Computed values

Calculations on ordered Mg0.5Zn0.5O [Pmc21] with DFT (PBE) yield a theoretical band gap of 2.03 eV. As measured, Mg0.5Zn0.5O (alloy) has a band gap of 4.5 eV (film, metastable solid solution).